DFT results

ZrZn3 (Pm-3m, No. 221) by DFT (r2SCAN) => softest optical mode frequency at q = 0 (negative if unstable) 110.7 cm^-1
NbFeP (F-43m, No. 216) by BLYP => softest optical mode frequency at q = 0 (negative if unstable) 258.5 cm^-1